Simulation summary

Task: estimate the r2SCAN+U result for the (010) surface plane of Co2 F2 O3 Te1 (Pnma) (terminated by F over Co, from the bulk band edges).
Answer: electron affinity 3.14 eV